First-principles data

DFT (PBEsol) gives SnGe [Imm2] (+3.38% shear strain between [010] and [100]) a lowest optical phonon at the zone centre (negative if imaginary) of 31.55 cm⁻¹.
EAM (force field) predicts that the Ti-Ta-Cu compound TiTaCu [P4/nmm] (at 9 GPa) has a lowest optical phonon at the zone centre (negative if imaginary) of 98.27 cm⁻¹.
DFT (PBEsol) predicts that Zn2GeSiP4 [I-4] has a lowest optical phonon at the zone centre (negative if imaginary) of 96.83 cm⁻¹.
PET-OMat-S (machine-learned potential) gives the tantalum arsenide TaAs [P-62m] a lowest optical phonon at the zone centre (negative if imaginary) of -25.12 cm⁻¹.